Simulation summary

Compound  Space group  Method  Result
DyNiAl2  #63  DFT (r2SCAN)  width of hyperbolic range 0.00 eV; mean interband ε2 from 800 to 2500 nm 26
ZnGaAlTe4  #82  r2SCAN+rVV10  bulk over shear modulus 1.64; longitudinal sound speed 3.58 km/s; transverse sound speed 2.07 km/s; mean sound speed 2.30 km/s; Debye temperature 220 K; minimum lattice thermal conductivity 0.44 W/(m K)
Ra2PuSnO6  #225  DFT (r2SCAN)  energy above hull 0.0 meV/atom; cohesive energy 5.49 eV/atom; density 9.49 g/cm³; formation energy with spin-orbit coupling -2.863 eV/atom
La6IrAg5  #65  DFT (r2SCAN)  states at the Fermi level per eV per atom of its element (La 5d) 1.11; states at the Fermi level per eV per atom of its element (La 4f) 0.13; states at the Fermi level per eV per atom of its element (Ir 5d) 0.29; states at the Fermi level per eV per atom of its element (Ag 4d) 0.072
Li2AgBi  #216  DFT (r2SCAN)  nearest neighbours (Li–Ag) 2.94 Å; nearest neighbours (Li–Bi) 2.94 Å; nearest neighbours (Li–Li) 2.94 Å
Sc3ZrC2Se2  #156  DFT (r2SCAN)  shear modulus 95.2 GPa; Young's modulus 230 GPa; Poisson ratio 0.21; density 5.17 g/cm³; hydrostatic bulk modulus 132 GPa; universal anisotropy index 0.01
MgRh2Sn  #225  DFT (r2SCAN)  states at the Fermi level per eV per atom of its element (Rh 4d) 0.55; states at the Fermi level per eV per atom of its element (Sn 5s) 0.018; states at the Fermi level per eV per atom of its element (Sn 5p) 0.33
BiGaCrO5  C2/c  hybrid DFT (HSE06)  sizes of the largest moments within atomic spheres (Cr) 1.74 μB; sizes of the largest moments within atomic spheres (O) 0.11 μB